Computed values

formula	case	theory	remark	result
InGaZnO₄ in a low-density amorphous state at 5.24 g/cm³	Zn atom (neighbours O at 1.84, 1.90 and 1.96 Å; nearest metal In at 2.83 Å; 2.94 Å from the defect) at an O vacancy (charge +2; the missing O was bonded to 1 In, 1 Ga and 1 Zn; nearest metals In at 2.6 Å, Zn at 2.9 Å and Zn at 3.4 Å)	r²SCAN	such values missed their lab check; a learned potential made the glass; includes a lasting rearrangement of the glass	⁶⁷Zn NQCC (C_Q) 48.9 MHz; η (EFG) 0.56
am-SiO₂ with a surface F concentration of 4.1 at./nm²	intact adsorbed imidazole, coverage 0.69 per nm²	r²SCAN on r²SCAN+rVV10 geometries	one small patch, and a learned potential made the glass; the surface is metastable, as it has a lower form	E_vac(with adsorbate) − E_vac(without adsorbate) -0.62 eV